First-principles data

Formula & Space group & System & Method & Remark & Calculated band gap [eV] & experimental value \\
\hline
NaMgBi & R-3m & - & r2SCANh & - & 1.11 & - \\
Sr2AuAs & R-3m & - & sX-LDA & - & 0.46 & - \\
CuAlO2 & I-42d & - & HSE & doubtful & 1.56 & - \\
FrAgS & Cmcm & - & DD-r2SCANH & - & 3.61 & - \\
ordered ScSe0.5Te0.5 & R-3m & - & HISS & - & 0.00 & - \\
CdAlSbS & R3m & - & DFT-LDA & doubtful: the gap is so narrow that the bands may be crossed or inverted & 0.14 & - \\
Pb2HgSn2S5 & R-3m & - & AK13 & - & 0.51 & - \\
Bi4SOSe2Cl4 & Cm & - & HSE06+D3(BJ) & - & 2.05 & - \\
CdZn2O3 & Imm2 & - & SCAN & - & 0.48 & - \\
Y2S2Se & Immm & +6.75% shear, axes [010] and [100] & HSE & - & 2.65 & - \\
ordered In2Si0.5Ge0.5STe2 & Amm2 & at 0.5 GPa & OFR2 & - & 0.00 & - \\
YTaAs & I4/mmm & +0.75% biaxial strain in the (001) plane & HSEsol & - & 0.00 & - \\
YbNi2Si2 & I4/mmm & - & HSE12s & - & 0.00 & - \\
1T-NbTe2 & P-3m1 & -1.5% uniaxial strain along [1-100], other dimensions held & r2SCAN+D3(BJ) & - & 0.00 & unstrained NbTe2 (C2/m): band gap 0 eV (a metal, no gap) \\
InSb2O4Br & P4/mmm & - & HSE & - & 1.85 & - \\
ordered Sc0.5In0.5N & P-3m1 & - & PBEsol0 & - & 2.37 & - \\
ordered Hf0.5Zr0.5O2 & I41/a & - & HSE & - & 5.98 & - \\
TiGe & P213 & - & HSE & - & 0.00 & - \\
tantalum(III) nitride & Pm-3m & keeping the WN lattice & DFT-LDA & - & 0.00 & unstrained TaN (ε, hexagonal, P-62m): band gap 0 eV (a metal, no gap) \\
CaSnF6 & C2/m & - & HSE & - & 8.10 & - \\
Cd2Hg3STe4 & Cm & - & PBEsol0+SOC & - & 0.72 & - \\
ordered Ga0.25Al0.75As0.5P0.25Sb0.25 & Cm & - & HSE & - & 1.22 & - \\
ordered Sc0.25In0.5Al0.25N & Amm2 & - & HSE & - & 2.33 & - \\
lunar caustic & R-3c & +4.5% shear, axes [0001] and [11-20] & HSE & - & 3.34 & - \\
In5GaP5As & Pmm2 & - & HSE & - & 1.22 & - \\
ordered W0.5Mo0.5Si1.75Ge0.25 & I4mm & at 4.5 GPa & HISS+SOC & - & 0.00 & - \\
ordered HgS0.25Se0.25Te0.5 & P-42m & keeping the Cd4SSeTe2 lattice & r²SCAN & - & 0.00 & - \\
MgBiO3 & R-3 & -2% biaxial strain in the (10-10) plane & HISS & - & 2.89 & - \\
PbCd5Se6 & R3 & - & mBJ & - & 1.59 & - \\
Ba4MgSn & P4/mmm & - & WC+SOC & - & 0.00 & - \\
RbSi2N2I3 & Pmmn & keeping the RbC2N2I3 lattice & HSE03 & - & 0.00 & - \\
MnPtNi4 & Cmmm & - & HSE12s & - & 0.00 & - \\